At the rigid-ion Morse (force field) level, Ti₃GeO₈ (Cmmm, #65) shows a volume per atom of 10.2 A^3/atom. At the B3LYP level, MnNaO₂ (P1̄, #2) ((001) plane strained biaxially by -3%) shows a magnetic moment of 0.00 Bohr magnetons per atom.